gaseous Rh(allyl)2, name: bis(allyl)rhodium; ωB97X-D3(BJ); shortest central atom–ligand distance d(Rh–C) 2.105 Å; max. central atom-ligand distance d(Rh-C) 2.150 Å; allyl-Rh-allyl angle 156 degrees
gaseous RhCp(thf), name: (cyclopentadienyl)(tetrahydrofuran)rhodium; ωB97X-D3(BJ); shortest central atom–ligand distance d(Rh–C) 2.217 Å; max. central atom-ligand distance d(Rh-C) 2.338 Å; Rh–O separation 2.236 Å; Cp–Rh–O bond angle 147 °
gaseous RhCp(cod)⁺, doublet, cation of: (1,5-cyclooctadiene)(cyclopentadienyl)rhodium; ωB97X-D3(BJ); shortest central atom–ligand distance d(Rh–C) 2.183 Å; max. central atom-ligand distance d(Rh-C) 2.242 Å; Cp-Rh-cod angle 164 degrees
gaseous RhCp(py)⁺, doublet, rearranged, cation of: (cyclopentadienyl)(pyridine)rhodium; ωB97X-D3(BJ); d_min(Rh–C) 2.136 Å; Rh–N separation 2.081 Å
gaseous RhCp(CO)(SMe2)⁺, doublet, cation of: carbonyl(cyclopentadienyl)(dimethyl sulfide)rhodium; ωB97X-D3(BJ); shortest central atom–ligand distance d(Rh–C) 1.927 Å; max. central atom-ligand distance d(Rh-C) 2.248 Å; Rh–S separation 2.327 Å; C–Rh–Cp(centroid) angle 129 °; bond angle ∠(C–Rh–S) 96 °; Cp–Rh–S bond angle 133 °
gaseous RhCp(thf)⁻, quartet, in loosely held pieces, anion of: (cyclopentadienyl)(tetrahydrofuran)rhodium; ωB97X-D3(BJ) (remark: a ground state's spin is unsure); d_min(Rh–C) 2.332 Å; Rh–O separation 5.690 Å
gaseous Rh(MeCp)(CO)2⁻, doublet, anion of: dicarbonyl(methylcyclopentadienyl)rhodium; ωB97X-D3(BJ); shortest central atom–ligand distance d(Rh–C) 1.842 Å; max. central atom-ligand distance d(Rh-C) 2.539 Å; angle between two Rh–C bonds 95 °; smallest C-Rh-MeCp angle 130 degrees; largest C-Rh-MeCp angle 134 degrees
gaseous RhCp(CO)(N2)⁻, doublet, in loosely held pieces, anion of: carbonyl(cyclopentadienyl)(dinitrogen)rhodium; ωB97X-D3(BJ); d_min(Rh–C) 1.802 Å; d_min(Rh–N) 4.026 Å
gaseous Rh(MeCp)(CO)2, name: dicarbonyl(methylcyclopentadienyl)rhodium; ωB97X-D3(BJ); shortest central atom–ligand distance d(Rh–C) 1.863 Å; max. central atom-ligand distance d(Rh-C) 2.288 Å; angle between two Rh–C bonds 91 °; smallest C-Rh-MeCp angle 134 degrees; largest C-Rh-MeCp angle 135 degrees
gaseous RhCp(C4H6)⁺, doublet, cation of: (butadiene)(cyclopentadienyl)rhodium; ωB97X-D3(BJ); shortest central atom–ligand distance d(Rh–C) 2.159 Å; max. central atom-ligand distance d(Rh-C) 2.224 Å; C4H6-Rh-Cp angle 162 degrees
gaseous Rh(MeCp)(CO)⁻, doublet, anion of: carbonyl(methylcyclopentadienyl)rhodium; ωB97X-D3(BJ); shortest central atom–ligand distance d(Rh–C) 1.803 Å; max. central atom-ligand distance d(Rh-C) 2.361 Å; C-Rh-MeCp angle 151 degrees
gaseous RhCp(CO)(NMe3)⁻, doublet, anion of: carbonyl(cyclopentadienyl)(trimethylamine)rhodium; ωB97X-D3(BJ); shortest central atom–ligand distance d(Rh–C) 1.799 Å; max. central atom-ligand distance d(Rh-C) 2.602 Å; Rh–N separation 2.610 Å; C–Rh–Cp(centroid) angle 151 °; bond angle ∠(C–Rh–N) 94 °; Cp–Rh–N bond angle 115 °
gaseous RhMe(CO)⁺, doublet, cation of: carbonyl(methyl)rhodium; ωB97X-D3(BJ); shortest central atom–ligand distance d(Rh–C) 1.882 Å; max. central atom-ligand distance d(Rh-C) 1.990 Å; angle between two Rh–C bonds 90 °
gaseous Rh(MeCp)2⁺, singlet, cation of: bis(methylcyclopentadienyl)rhodium; ωB97X-D3(BJ); shortest central atom–ligand distance d(Rh–C) 2.161 Å; max. central atom-ligand distance d(Rh-C) 2.177 Å; MeCp-Rh-MeCp angle 179 degrees
gaseous Rh(allyl)(CO)⁺, doublet, cation of: (allyl)(carbonyl)rhodium; ωB97X-D3(BJ); shortest central atom–ligand distance d(Rh–C) 2.000 Å; max. central atom-ligand distance d(Rh-C) 2.223 Å; C-Rh-allyl angle 136 degrees
gaseous Rh(allyl)3⁺, doublet, cation of: tris(allyl)rhodium; ωB97X-D3(BJ); shortest central atom–ligand distance d(Rh–C) 2.165 Å; max. central atom-ligand distance d(Rh-C) 2.325 Å; smallest allyl-Rh-allyl angle 107 degrees; largest allyl-Rh-allyl angle 129 degrees
gaseous RhCp(C2H4)(CO)⁻, doublet, anion of: carbonyl(cyclopentadienyl)(ethylene)rhodium; ωB97X-D3(BJ); shortest central atom–ligand distance d(Rh–C) 1.869 Å; max. central atom-ligand distance d(Rh-C) 2.545 Å; C-Rh-C2H4 angle 92 degrees; C–Rh–Cp(centroid) angle 136 °; C2H4-Rh-Cp angle 132 degrees
gaseous RhCp(CO)2, name: dicarbonyl(cyclopentadienyl)rhodium; ωB97X-D3(BJ); shortest central atom–ligand distance d(Rh–C) 1.865 Å; max. central atom-ligand distance d(Rh-C) 2.294 Å; angle between two Rh–C bonds 91 °; C–Rh–Cp(centroid) angle 135 °
gaseous RhCp(SMe2), name: (cyclopentadienyl)(dimethyl sulfide)rhodium; ωB97X-D3(BJ) (remark: a ground state's spin is unsure); shortest central atom–ligand distance d(Rh–C) 2.235 Å; max. central atom-ligand distance d(Rh-C) 2.321 Å; Rh–S separation 2.319 Å; Cp–Rh–S bond angle 142 °
gaseous Rh(CO)3; PBE0-D3(BJ); r_min(Rh–C), centre to ligand 1.863 Å; longest Rh–C distance from central atom to ligand 1.935 Å; central Rh atomic charge from intrinsic atomic orbitals 0.23 e; atoms-in-molecules (AIM) charge of the central Rh atom 0.35 e
gaseous Rh(MeCp)(cod)⁻, doublet, anion of: (1,5-cyclooctadiene)(methylcyclopentadienyl)rhodium; ωB97X-D3(BJ) (remark: the ion is at best metastable); shortest central atom–ligand distance d(Rh–C) 2.117 Å; max. central atom-ligand distance d(Rh-C) 2.683 Å; MeCp-Rh-cod angle 179 degrees